First-principles data

| formula | space group | functional | result |
|---|---|---|---|
| Li2SrB14 | P4/mbm, no. 127 | r2SCAN meta-GGA | density 2.70 g/cm³; energy above competing phases 51 meV/atom; cohesive energy 5.69 eV/atom |
| Na3Sc8Zr3S16 | P6_3/mmc, no. 194 | r2SCAN meta-GGA | density 3.36 g/cm³; energy above competing phases 70 meV/atom; cohesive energy 5.32 eV/atom; states at Fermi level 0.31 per eV per atom |
| Cs2Mg3HfSe6 | P2_1/c, no. 14 | r2SCAN+rVV10 | density 4.76 g/cm³; energy above competing phases 35 meV/atom; cohesive energy 4.01 eV/atom |
| ThTc2B2 | Fddd | r2SCAN meta-GGA | density 9.74 g/cm³; energy above competing phases 46 meV/atom; cohesive energy 6.57 eV/atom; states at Fermi level 0.71 per eV per atom |
| TaCoSi | F-43m, no. 216 | r2SCAN meta-GGA | density 10.18 g/cm³; cohesive energy 6.40 eV/atom |
| double perovskite Ba2MgWO6 | Fm-3m | r2SCAN meta-GGA | density 7.20 g/cm³; energy above competing phases -54 meV/atom; cohesive energy 6.09 eV/atom |
| Li13W15N28 | R-3, no. 148 | r2SCAN meta-GGA | density 9.85 g/cm³; energy above competing phases 142 meV/atom; cohesive energy 5.56 eV/atom; states at Fermi level 0.23 per eV per atom |
| LiGaGe3P4 | P2_1/m, no. 11 | r2SCAN meta-GGA | density 3.60 g/cm³; energy above competing phases 64 meV/atom; cohesive energy 3.51 eV/atom |